Q: What does r2SCAN0 give for beta-Na2S2 in P63/mmc?
A: The calculated band gap is 3.32 eV.

Q: What does HSEsol give for ZnSO$_4$·7H$_2$O in P2$_1$2$_1$2$_1$?
A: The isotropic shear modulus is 13.2 GPa, the isotropic Young's modulus is 34.3 GPa, the isotropic Poisson's ratio is 0.302, the elastic constant C11 is 43.7 GPa, the elastic constant C12 is 22.3 GPa and the elastic constant C13 is 21.7 GPa.